First-principles data

orthorhombic Ca<sub>3</sub>O<sub>4</sub>Y [Cmmm, No. 65]
functional: r2SCAN
magnetization M: 0.00 μ_B/atom

ZnRh2Se4 [Fd-3m]
functional: r2SCAN
magnetization M: 0.00 μ_B/atom

Tm3Lu5O12 [R-3]
functional: HSE06
remark: 4f moments left out
magnetization M: 0.00 μ_B/atom

tetragonal InNb<sub>2</sub>Sc<sub>2</sub>V [P4/mmm, No. 123]
functional: PBEsol
magnetization M: 0.00 μ_B/atom

HgIn2Te4 [I-42m]
functional: r²SCAN+rVV10
magnetization M: 0.00 μ_B/atom

monoclinic Ba<sub>3</sub>MgS<sub>3</sub>Te<sub>2</sub> [P2<sub>1</sub>, No. 4]
functional: r²SCAN+rVV10
magnetization M: 0.00 μ_B/atom

orthorhombic ordered InAs<sub>0.2</sub>P<sub>0.8</sub> [Cmc2<sub>1</sub>, No. 36]
functional: r²SCAN+rVV10
magnetization M: 0.00 μ_B/atom

monoclinic NNbO<sub>3</sub>Ti [C2/m, No. 12]
functional: r²SCAN+U
magnetization M: 0.00 μ_B/atom

cubic ORe<sub>3</sub>Zr<sub>3</sub> [Fd-3m, No. 227]
functional: r2SCAN
magnetization M: 0.00 μ_B/atom

orthorhombic INSeSnTh [Pmmn, No. 59]
functional: HSE06
magnetization M: 0.00 μ_B/atom

monoclinic Cu<sub>7</sub>Ge<sub>8</sub>MgO<sub>24</sub> [P2/m, No. 10]
functional: PBEsol
magnetization M: 0.00 μ_B/atom

rhombohedral LuOPZn [R-3m, No. 166]
functional: r²SCAN+rVV10
magnetization M: 0.00 μ_B/atom

cubic Al<sub>2</sub>Pd [Fm-3m, No. 225]
functional: LDA
magnetization M: 0.00 μ_B/atom

tetragonal ordered Cd<sub>0.15</sub>Zn<sub>0.85</sub>O [P-4, No. 81]
functional: HSE06
magnetization M: 0.00 μ_B/atom

tetragonal Be<sub>2</sub>CN<sub>4</sub>Si<sub>3</sub> [P-4m2, No. 115]
functional: HSE06
magnetization M: 0.00 μ_B/atom

Tl2Si2O7 [C2/m]
functional: r2SCAN
magnetization M: 0.00 μ_B/atom

monoclinic MnP<sub>5</sub>Si [C2/m, No. 12]
functional: r2SCAN
magnetization M: 0.00 μ_B/atom

trigonal LaMg<sub>2</sub>Sb<sub>2</sub> [P-3m1, No. 164]
functional: r²SCAN+rVV10
magnetization M: 0.00 μ_B/atom

tetragonal ordered Al<sub>2</sub>Sn<sub>0.5</sub>Ge<sub>0.5</sub>Te [I-42m, No. 121]
functional: r²SCAN+rVV10
magnetization M: 0.00 μ_B/atom

triclinic HgO<sub>3</sub>V [P-1, No. 2]
functional: HSEsol
magnetization M: 0.00 μ_B/atom

rhombohedral CHf<sub>2</sub>S<sub>2</sub> [R-3m, No. 166]
functional: HSE06+D3
magnetization M: 0.00 μ_B/atom

Ge2Sb2TeSe4 [P-3m1]
functional: HSE06+D3
magnetization M: 0.00 μ_B/atom

tetragonal BaBiRb [P4/nmm, No. 129]
functional: r2SCAN
magnetization M: 0.00 μ_B/atom

monoclinic GaLiN<sub>4</sub>Zn<sub>4</sub> [C2, No. 5]
functional: HSE06
magnetization M: 0.00 μ_B/atom